LiAgCl$_2$ in R$\bar{3}$m, #166 by PBE+D3(BJ) => directionally averaged hole effective mass (harmonic mean) 1.031 m_e
cubic perovskite BaTiO$_3$ by GW (G₀W₀@PBEsol) => theoretical bandgap 3.18 eV [measured: band gap 3.41 eV (thermal gap from high-temperature equilibrium conductivity (above 600 C), conductivity minimum vs PO2)]